Calculated properties

Calculations on gaseous AlH(SiHClCH3)(CH3) with ωB97X-D3(BJ) yield a dipole moment of 2.31 D.
Calculations on gaseous Rh(CH3S)(CO)4 with ωB97X-D3(BJ) yield a dipole moment of 2.26 D.
With rev-vdW-DF2, we obtain for gaseous Cr(C12H20N)2 (C12H20N has SMILES CC(C)(C)c1ccc(C(C)(C)C)[n-]1) (from the solid, SG P-421c, 4 formula units in the primitive cell) a dipole moment of 1.51 D, a mean r(Cr–N) of 2.175 Å and a mean r(Cr–C) of 2.137 Å.
With ωB97X-D3(BJ), we obtain for gaseous Ta(CH2)(CH3)2Cl2 a dipole moment of 0.53 D.
With ωB97X-D3(BJ), we obtain for gaseous NiCpBr a dipole moment of 4.11 D.
With ωB97X-D3(BJ), we obtain for gaseous MoH(N(SiH3)2)(CO)5 a dipole moment of 2.03 D.
Calculations on gaseous NbH(NH2)2Cp2 with ωB97X-D3(BJ) yield a dipole moment of 1.70 D.
With rev-vdW-DF2, we obtain for gaseous FeNi2(acac)3(hfac)4 (from the crystal with space group P21, 2 formula units per primitive cell, an ordered model of a disordered crystal) a dipole moment of 9.82 D, a mean r(Fe–O) of 2.020 Å and a mean r(Ni–O) of 2.039 Å.
With rev-vdW-DF2, we obtain for gaseous Gd(C13H23)3 (C13H23 has SMILES C=C(C=C([CH2-])C(C)(C)C)C(C)(C)C) (derived from a hypothetical crystal (space group P-1, 2 formula units per primitive cell) with the packing of the Nd analogue) a dipole moment of 0.20 D and a mean r(Gd–C) of 2.789 Å.
With ωB97X-D3(BJ), we obtain for gaseous GeCl(CH3)3 a dipole moment of 2.94 D.
With ωB97X-D3(BJ), we obtain for gaseous Hf(N(CH3)2)3(HCOO) a dipole moment of 0.38 D.
With ωB97X-D3(BJ), we obtain for gaseous RuO(NH2)3F a dipole moment of 4.77 D.
Calculations on gaseous SeCl(NEt2) (name: chloro(diethylamido)selenium) with ωB97M-V without VV10//ωB97X-D3(BJ) yield a dipole moment of 2.59 D.
With rev-vdW-DF2, we obtain for gaseous Dy(C9H19O4Si2)3(py) (C9H19O4Si2 has SMILES C[Si](C)(C)OC(=O)C=C([O-])O[Si](C)(C)C) (from the solid, SG C2/c, 4 formula units in the primitive cell) a dipole moment of 5.71 D, a mean r(Dy–O) of 2.284 Å and a mean r(Dy–N) of 2.549 Å.
With rev-vdW-DF2, we obtain for gaseous Ga(C9H15O2)3 (C9H15O2 has SMILES CCCCC(C(C)=O)=C(C)[O-]) (derived from a hypothetical crystal (space group P-1, 2 formula units per primitive cell) with the packing of the Co analogue) a dipole moment of 1.89 D and a mean r(Ga–O) of 1.971 Å.
With rev-vdW-DF2, we obtain for gaseous C7H21B3ClN5 (SMILES CN(C)B1N(C)B(Cl)N(C)B(N(C)C)N1C) (from the solid, SG P21/c, 4 formula units in the primitive cell) a dipole moment of 2.61 D, a mean r(B–Cl) of 1.801 Å and a mean r(B–N) of 1.446 Å.